Simulation summary

| compound | space group | functional | E_surf [J m-2] |
|---|---|---|---|
| Nb₃O (202̄5) surface | R3̄c | r2SCAN | 2.09 |